bare monoclinic HfO2(-111), ordered monolayer of the carboxylic acid C13H26O2 (R-COOH → RCOO* + H*, R = dodecyl, H* on a surface anion) / optB88-vdW on rev-vdW-DF2 geometries (remark: not checked against measurements; a small difference, which magnifies errors) / reaction energy per additional molecule as coverage goes from 2.29 to 4.58 nm⁻² (negative if favourable) -3.1 eV
adsorbate-free W(110) surface, ordered monolayer of the phosphonic acid C11H25O3P (R-PO(OH)2 → RPO3H* + ½ H2, R = undecyl) / BEEF-vdW on rev-vdW-DF2 geometries (remark: not checked against measurements; a small difference, which magnifies errors) / reaction energy per additional molecule as coverage goes from 3.54 to 4.04 nm⁻² (negative if favourable) -2.4 eV / reaction energy per additional molecule as coverage goes from 4.04 to 4.72 nm⁻² (negative if favourable) -3.6 eV
bare (100) face of TiN, inhibitor layer of 1,3-dimethylimidazol-2-ylidene (bound by IMe → C5H7N2* + ½ H2), 1.78 nm² supercell / r²SCAN+rVV10 (remark: this method missed its lab check on layers' densities and losses) / reaction energy per molecule for raising the grafting density from 0 to 0.6 nm⁻² -1.47 eV / reaction energy per molecule for raising the grafting density from 0.6 to 1.1 nm⁻² -1.61 eV / reaction energy per molecule for raising the grafting density from 1.1 to 1.7 nm⁻² -1.61 eV / reaction energy per molecule for raising the grafting density from 1.7 to 2.2 nm⁻² -1.65 eV / reaction energy per molecule for raising the grafting density from 2.2 to 2.8 nm⁻² -1.64 eV / reaction energy per molecule for raising the grafting density from 2.8 to 3.4 nm⁻² -1.45 eV
adsorbate-free Cu(100) surface, ordered monolayer of the phosphonic acid C12H11O3P (R-PO(OH)2 → RPO3H* + ½ H2, R = biphenyl-4-yl) / r²SCAN+rVV10 on rev-vdW-DF2 geometries (remark: not checked against measurements; a small difference, which magnifies errors; at one density or more, a proton has passed between the heads, so the equation gives their average form) / reaction energy per additional molecule as coverage goes from 4.51 to 5.26 nm⁻² (negative if favourable) -0.8 eV
Mo(110) (clean surface), inhibitor layer of methanesulfonic acid (bound by MeSO3H → CH3SO3* + ½ H2), 1.54 nm² supercell / r²SCAN+rVV10 (remark: this method missed its lab check on layers' densities and losses) / reaction energy per molecule for raising the grafting density from 0 to 0.7 nm⁻² -2.76 eV / reaction energy per molecule for raising the grafting density from 0.7 to 1.3 nm⁻² -2.75 eV / reaction energy per molecule for raising the grafting density from 1.3 to 2 nm⁻² -2.81 eV / reaction energy per molecule for raising the grafting density from 2 to 2.6 nm⁻² -2.66 eV / reaction energy per molecule for raising the grafting density from 2.6 to 3.3 nm⁻² -2.75 eV / reaction energy per molecule for raising the grafting density from 3.3 to 3.9 nm⁻² -2.81 eV
amorphous SiO2 surface with an OH density of 4.1 nm⁻², inhibitor layer of CF3C2H4SH (bound by CF3C2H4SH + OH* → C3H4SF3* + H2O), 1.45 nm² supercell / optB88-vdW//r²SCAN+rVV10 (remark: r2SCAN+rVV10 missed its lab check on layers' densities and losses; one patch of a glass that a learned potential made; the full layer is unfavourable at 200 °C and 100 Pa; the slab has a lower form; this layer may not form) / reaction energy per molecule for raising the grafting density from 2.8 to 3.4 nm⁻² 0.47 eV / reaction energy per molecule for raising the grafting density from 3.4 to 4.1 nm⁻² 0.92 eV
(111)-oriented silicon passivated with one hydrogen atom on each topmost atom, ordered monolayer of the alkene C13H26 (Si-H* + R-CH=CH2 → Si-CH2CH2R*, R = undecyl) / rev-vdW-DF2 (remark: not checked against measurements; a small difference, which magnifies errors) / reaction energy per additional molecule as coverage goes from 3.13 to 3.91 nm⁻² (negative if favourable) -2.4 eV / reaction energy per additional molecule as coverage goes from 3.91 to 5.21 nm⁻² (negative if favourable) 0.2 eV
bare Au(111), ordered monolayer of the phosphonic acid C10H6F17O3P (R-PO(OH)2 → RPO3H* + ½ H2, R = 1H,1H,2H,2H-perfluorodecyl) / optB88-vdW on rev-vdW-DF2 geometries (remark: not checked against measurements; without the herringbone reconstruction; a small difference, which magnifies errors) / reaction energy per additional molecule as coverage goes from 2.29 to 2.75 nm⁻² (negative if favourable) -2.0 eV / reaction energy per additional molecule as coverage goes from 2.75 to 3.43 nm⁻² (negative if favourable) -1.9 eV
amorphous Al2O3 surface with an OH density of 7.2 nm⁻², inhibitor layer of pyrrole (bound by pyrrole + OH* → C4H4N* + H2O), 1.11 nm² supercell / rev-vdW-DF2//r²SCAN+rVV10 (remark: r2SCAN+rVV10 missed its lab check on layers' densities and losses; one patch of a glass that a learned potential made; sensitive to the site; the slab has a lower form; this layer may not form) / reaction energy per molecule for raising the grafting density from 0 to 0.9 nm⁻² 0.14 eV / reaction energy per molecule for raising the grafting density from 0.9 to 1.8 nm⁻² 0.20 eV / reaction energy per molecule for raising the grafting density from 1.8 to 2.7 nm⁻² 0.30 eV / reaction energy per molecule for raising the grafting density from 2.7 to 3.6 nm⁻² 0.81 eV
Ru(0001) (clean surface), inhibitor layer of 1,2-ethanedithiol (bound by ethanedithiol → C2H5S2* + ½ H2), 1.57 nm² supercell / rev-vdW-DF2//r²SCAN+rVV10 (remark: r2SCAN+rVV10 missed its lab check on layers' densities and losses) / reaction energy per molecule for raising the grafting density from 0 to 0.6 nm⁻² -3.45 eV / reaction energy per molecule for raising the grafting density from 0.6 to 1.3 nm⁻² -3.19 eV / reaction energy per molecule for raising the grafting density from 1.3 to 1.9 nm⁻² -3.07 eV / reaction energy per molecule for raising the grafting density from 1.9 to 2.5 nm⁻² -2.99 eV / reaction energy per molecule for raising the grafting density from 2.5 to 3.2 nm⁻² -2.81 eV / reaction energy per molecule for raising the grafting density from 3.2 to 3.8 nm⁻² -1.61 eV
amorphous Si3N4 with 4.3 NH2 and 4.3 NH per 100 Å² of surface, inhibitor layer of 1-octanethiol (bound by OctSH + NH2* → C8H17S* + NH3), 1.16 nm² supercell / rev-vdW-DF2//r²SCAN+rVV10 (remark: r2SCAN+rVV10 missed its lab check on layers' densities and losses; one patch of a glass that a learned potential made; the slab has a lower form; this layer may not form) / reaction energy per molecule for raising the grafting density from 0 to 0.9 nm⁻² -0.70 eV / reaction energy per molecule for raising the grafting density from 0.9 to 1.7 nm⁻² -0.63 eV / reaction energy per molecule for raising the grafting density from 1.7 to 2.6 nm⁻² -0.36 eV / reaction energy per molecule for raising the grafting density from 2.6 to 3.4 nm⁻² -0.37 eV / reaction energy per molecule for raising the grafting density from 3.4 to 4.3 nm⁻² 0.11 eV
TiO2(101) (anatase, clean surface), ordered monolayer of the thiol C12H26S (R-SH → RS* + H*, R = dodecyl, H* on a surface anion) / r²SCAN+rVV10 on rev-vdW-DF2 geometries (remark: not checked against measurements; a small difference, which magnifies errors; at one density or more, protons moved, so the layer isn't quite the equation's product) / reaction energy per additional molecule as coverage goes from 2.58 to 3.45 nm⁻² (negative if favourable) -1.5 eV / reaction energy per additional molecule as coverage goes from 3.45 to 5.17 nm⁻² (negative if favourable) -1.9 eV
hydroxylated (0001) surface of wurtzite ZnO with 5.6 bridging OH groups per nm², inhibitor layer of butanethiol (bound by BuSH + OH* → C4H9S* + H2O), 1.44 nm² supercell / HSE06-D3(BJ)//r²SCAN+rVV10 (remark: r2SCAN+rVV10 missed its lab check on layers' densities and losses) / reaction energy per molecule for raising the grafting density from 0 to 0.7 nm⁻² -0.96 eV / reaction energy per molecule for raising the grafting density from 0.7 to 1.4 nm⁻² -0.98 eV / reaction energy per molecule for raising the grafting density from 1.4 to 2.1 nm⁻² -1.12 eV / reaction energy per molecule for raising the grafting density from 2.1 to 2.8 nm⁻² -1.09 eV / reaction energy per molecule for raising the grafting density from 2.8 to 3.5 nm⁻² -0.77 eV / reaction energy per molecule for raising the grafting density from 3.5 to 4.2 nm⁻² -1.30 eV
clean monoclinic WO3(001), ordered monolayer of the thiol C10H5F17S (R-SH → RS* + H*, R = 1H,1H,2H,2H-perfluorodecyl, H* on a surface anion) / r²SCAN+rVV10 on rev-vdW-DF2 geometries (remark: not checked against measurements; a small difference, which magnifies errors; at one density or more, protons moved, so the layer isn't quite the equation's product) / reaction energy per additional molecule as coverage goes from 1.84 to 3.69 nm⁻² (negative if favourable) -1.8 eV
clean (111) facet of Cu2O, ordered monolayer of the phosphonic acid C11H23O3P (R-PO(OH)2 → RPO3H* + H*, R = undec-10-enyl, H* on a surface anion) / r²SCAN+rVV10 on rev-vdW-DF2 geometries (remark: not checked against measurements; a non-stoichiometric surface may be more stable; a small difference, which magnifies errors; at one density or more, not every molecule is bonded to the surface; at one density or more, protons moved, so the layer isn't quite the equation's product; at one density or more, includes a rearrangement of the surface) / reaction energy per additional molecule as coverage goes from 3.23 to 4.84 nm⁻² (negative if favourable) -2.6 eV
adsorbate-free Co(0001) surface, ordered monolayer of the phosphonic acid C8H19O3P (R-PO(OH)2 → RPO3H* + ½ H2, R = octyl) / r²SCAN+rVV10 on rev-vdW-DF2 geometries (remark: not checked against measurements; a small difference, which magnifies errors) / reaction energy per additional molecule as coverage goes from 3.17 to 3.81 nm⁻² (negative if favourable) -3.1 eV / reaction energy per additional molecule as coverage goes from 3.81 to 4.76 nm⁻² (negative if favourable) -2.5 eV